DFT results

Q: What does r2SCAN give for polar Pca2₁ ZrO$_2$ with cation-site fractions of 12.5% In and 12.5% Ta (fully relaxed (zero stress), one Zr$_{24}$In$_4$Ta$_4$O$_{64}$ SQS realization, single ferroelectric domain, Voigt axes 1 ∥ long lattice vector and 3 ∥ P counted from fluorite) (remark: not checked against measurements)?
A: The piezoelectric coefficient e$_{33}$ is -1.80 C m⁻², the piezoelectric coefficient e$_{31}$ is -3.01 C m⁻², the piezoelectric coefficient e$_{32}$ is -2.02 C m⁻², the piezoelectric coefficient e$_{15}$ is -0.45 C m⁻² and the piezoelectric coefficient e$_{24}$ is 0.64 C m⁻².